Computed values

[DD-RSH-CAM] ordered Ga0.875Al0.125As [F-43m, cubic], Pd_i defect, ordered alloy (remark: this charge state isn't settled): r_min(Pd–As), charge state q = +2 = 2.46 Å, r_min(Pd–Ga), charge state q = 0 = 2.44 Å